Calculated properties

wurtzite beryllium oxide [P63mc], -1.5% [0001] uniaxial strain; DFT-PBEsol; E_strained − E_unstrained: 2.297 meV atom⁻¹; uniaxial stress (tension positive): -6.761 GPa
ordered CuBS1.5Se0.5 [C2], under biaxial strain of -2% in the (001) plane; DFT-r2SCAN; E_strained − E_unstrained: 8.038 meV atom⁻¹; mean in-plane stress (negative in compression): -4.446 GPa
AuLa2LiO2Te2 [P-4m2], under biaxial strain of +1.5% in the (001) plane; DFT-r2SCAN; E_strained − E_unstrained: 3.573 meV atom⁻¹; mean in-plane stress (negative in compression): 1.721 GPa
GaAuTi [F-43m], under biaxial strain of -2.4% in the (001) plane; MACE-MPA-0 (machine-learned potential); E_strained − E_unstrained: 3.984 meV atom⁻¹; mean in-plane stress (negative in compression): -1.301 GPa
In7As2Sb5 [R3m], uniaxial strain ∥ [11-20]: +1.5%, transverse dimensions constant; DFT-HSE06; E_strained − E_unstrained: 1.988 meV atom⁻¹; uniaxial stress (tension positive): 1.257 GPa
YK2O6I [Fm-3m], +3% biaxial strain parallel to (001), zero out-of-plane strain; DFT (LDA); E_strained − E_unstrained: 23.60 meV atom⁻¹; mean in-plane stress (negative in compression): 8.327 GPa
ordered Ga0.8Al0.2P0.6As0.4 [R3m], under biaxial strain of -3% in the (10-10) plane; DFT-r2SCAN; E_strained − E_unstrained: 22.12 meV atom⁻¹; mean in-plane stress (negative in compression): -5.740 GPa
CuLi4NBrCl [Imm2], under biaxial strain of +1% in the (010) plane; DFT-PBEsol; E_strained − E_unstrained: 1.150 meV atom⁻¹; mean in-plane stress (negative in compression): 1.127 GPa
half-Heusler PdScSb, under biaxial strain of +1.5% in the (001) plane; vdW-DF-C09; E_strained − E_unstrained: 4.411 meV atom⁻¹; mean in-plane stress (negative in compression): 2.225 GPa
MgSnO3 (magnesium metastannate) [P21/m], -1.6% [010] uniaxial strain; BEEF-vdW; E_strained − E_unstrained: 2.268 meV atom⁻¹; uniaxial stress (tension positive): -3.196 GPa
AgYSe2 [C2/m], under biaxial strain of +0.5% in the (010) plane; DFT-PBEsol; E_strained − E_unstrained: 0.309 meV atom⁻¹; mean in-plane stress (negative in compression): 0.396 GPa
SnO2 (tin dioxide) [Pbca], +1.5% biaxial strain parallel to (001), zero out-of-plane strain; SevenNet-l3i5 (machine-learned potential); E_strained − E_unstrained: 5.919 meV atom⁻¹; mean in-plane stress (negative in compression): 4.680 GPa
Sb2Se2Te [R-3m], -1% uniaxial strain along [0001]; rev-vdW-DF2; E_strained − E_unstrained: 0.323 meV atom⁻¹; uniaxial stress (tension positive): -0.330 GPa
GeSi5 [I-4m2], -2.4% uniaxial strain along [001]; Tersoff (force field); E_strained − E_unstrained: 3.485 meV atom⁻¹; uniaxial stress (tension positive): -2.239 GPa
PtPdTi6 [Pm-3], under biaxial strain of +2.25% in the (110) plane; EAM (force field); E_strained − E_unstrained: 6.615 meV atom⁻¹; mean in-plane stress (negative in compression): 2.661 GPa
ordered Mg0.5Zn0.5S0.75Se0.25 [P3m1], -1% [11-20] uniaxial strain; DFT (LDA); E_strained − E_unstrained: 0.474 meV atom⁻¹; uniaxial stress (tension positive): -0.701 GPa